PET-OMAD-S (machine-learned potential) run on anti-Ruddlesden-Popper Ca4OSb2 finished: C44 = 27.95 GPa, VRH Poisson's ratio = 0.228, longitudinal sound velocity v_l (polycrystalline) = 4.892 km/s, v_t (polycrystal) = 2.905 km/s, elastic-constant Debye temperature T_D = 328.5 K
GGA-PBE run on infinite-layer CaCoO2 (space group #123) finished: density of electronic states g(E) within roughly 0.2 eV on either side of the Fermi level = 0.754 states/eV per atom, mean Fermi velocity ⟨v_F⟩ = 2.754 10⁵ m/s, spin polarization P close to the Fermi level = -75.02 %, maximum local spin moment = 1.761 Bohr magnetons
MACE-MPA-0 (machine-learned potential) run on AlGaO6Y2 (space group #146) finished: C44 = 65.31 GPa, VRH Poisson's ratio = 0.332, longitudinal sound velocity v_l (polycrystalline) = 6.932 km/s, v_t (polycrystal) = 3.480 km/s, elastic-constant Debye temperature T_D = 508.2 K
PBE+D3(BJ) run on AsCdTe3 (space group #12), (001) in-plane biaxial strain of -3% finished: cell volume per atom = 29.4 Å³/atom
HSE run on BaMnPBi (space group I4/mmm) finished: magnetic moment per atom = 0.00 μ_B/atom
r²SCAN run on CaFe2P2 (space group I4/mmm), on the lattice of BaFe2P2 finished: theoretical bandgap = 0.00 eV
r²SCAN run on ZrSSe, sheet finished: ionization potential (IP) = 6.08 eV
MACE-MPA-0 (machine-learned potential) run on Ge2SnTe3 (space group #123) finished: formation energy from the elements = -0.15 eV atom⁻¹
GFN1-xTB (tight binding) run on NbS4W, 2D sheet, in-plane ε_xx = ε_yy = +1% finished: density of electronic states g(E) within roughly 0.2 eV on either side of the Fermi level = 0.842 states/eV per atom, E(ε) − E(0) = 2.286 meV per atom, avg. in-plane σ_2D (tension > 0) = 0.957 N/m
vdW-DF-C09 run on GeO4Si (space group #65), under uniaxial strain of +1% in the [100] direction finished: cell volume per atom = 8.9 Å³/atom
GGA-PBE run on Ge3Si (space group #187) finished: softest optical mode frequency at q = 0 (negative if unstable) = 49.75 cm^-1
rev-vdW-DF2 run on CdSe2Sn (space group #99) finished: formation energy from the elements = -0.25 eV atom⁻¹